VASP (tuned hybrid, single points) predicts that a hole polaron in corundum Ga2O3 strained by +1.3% and +1.3% has a self-localisation energy of 0.732 eV, a hopping energy barrier ΔE_hop of 0.290 eV and a vertical (optical) detrapping energy of 2.45 eV. VASP (tuned hybrid, single points) gives a hole in zircon HfSiO4 a self-localisation energy of 0.451 eV, a hopping energy barrier ΔE_hop of 0.295 eV and a vertical (optical) detrapping energy of 2.07 eV. Our DFT code (PBEsol with a tuned U) gives a hole polaron in MgO strained by +2% and +2% a self-localisation energy of 0.434 eV, a hopping energy barrier ΔE_hop of 0.425 eV and a vertical (optical) detrapping energy of 2.08 eV. Our DFT code (PBEsol with a tuned U) gives a hole polaron in rutile-type SnO2 strained by −1% and +1% a self-localisation energy of 0.156 eV, a hopping energy barrier ΔE_hop of 0.390 eV and a vertical (optical) detrapping energy of 1.52 eV.